Hf2Si2O5N2 with an amorphous structure, reaction Hf-O + NH3 → Hf-NH2 + H-O of one molecule with one Hf-O bond, in the cleavage product of an individual 2.02 Å Hf–O bond chosen for a low-lying transition state, target Hf bearing 6 O, departing O shared by 2 Hf, bridging angle 104°; r²SCAN+rVV10 (remark: a learned potential made the glass; other bonds change too); d(Hf–O) between the attacked and leaving atoms 3.30 Å; r(Hf_attacked–N_molecule) 2.38 Å; distance between the N of the molecule and the transferred H 2.11 Å; d(O_leaving–H_transferred) 0.98 Å